First-principles data

Task: estimate the r2SCAN meta-GGA result for PbBiSe2F (#129).
Answer: onset of strong absorption (10 per μm) 1.312 eV, reflectance at 589 nm 47.94 %, refractive index at 589 nm 3.780, extinction coefficient at 589 nm 2.488, refractive index at 193 nm 1.161 and extinction coefficient at 193 nm 1.804

Q: What does MACE-MPA-0 (machine-learned potential) give for Nb2V2CN3 (#65)?
A: The lowest optical phonon at the zone centre (negative if imaginary) is 62.99 cm⁻¹.

Task: estimate the r2SCAN meta-GGA result for LiVOsSn (F-43m).
Answer: electron effective mass 0.71 m_e

Task: estimate the r2SCAN meta-GGA result for TaRh2 (C2/m).
Answer: formation energy -0.60 eV/atom

Q: What does DFT (PBEsol) give for Ti2TaMo5 (#123)?
A: The formation energy is -0.12 eV/atom.

Q: What does DFT-LDA give for AlMo (#12)?
A: The calculated band gap is 0.00 eV.

Q: What does PET-MAD-S 1.6 (machine-learned potential) give for Ca2InAgTe4 (#10)?
A: The shear modulus (Hill average) is 18.24 GPa, the Young's modulus (Hill average) is 47.82 GPa, the Poisson's ratio (Hill average) is 0.311, the longitudinal speed of sound in a polycrystal is 3.443 km/s, the transverse speed of sound in a polycrystal is 1.803 km/s and the elastic Debye temperature is 193.0 K.

Task: estimate the r2SCAN+D3(BJ) result for TeSe3O8 (Pm) (+1% uniaxial strain along [010]).
Answer: lattice constant a 4.486 Å, lattice constant b 5.179 Å, lattice constant c 7.406 Å, density 4.753 g/cm³, mean distance to the nearest neighbour 1.721 Å and shortest distance from Se to its first shell of neighbours 1.628 Å

Task: estimate the rev-vdW-DF2 result for HfSn2SSe5 (#156) (-1.5% [1-100] uniaxial strain).
Answer: hole mass (harmonic mean over directions) 0.467 m_e, energy relative to the unstrained cell 1.864 meV/atom and uniaxial stress, positive in tension -1.529 GPa

Q: What does HSE06 hybrid DFT give for Cs2AuBi (#63)?
A: The calculated band gap is 1.30 eV.

Q: What does rVV10 give for MgSn2Cl6 (#12)?
A: The electron effective mass is 0.61 m_e.

Q: What does DFT-LDA give for Mg2Y3Tl (P-3m1)?
A: The volume is 25.1 Å³/atom.